We ran DFT-PBEsol on Al5 Ga4 Yb3 (P4/mmm, tetragonal) (compare: mixture) and found that its electronic band gap from the PBE functional revised for solids (PBEsol) is 0.00 eV.
When Hf3Pt3Sb4 (I-43d) is calculated with hybrid DFT (HSE06), the theoretical minimum vertical gap between the valence and conduction bands is 1.49 eV.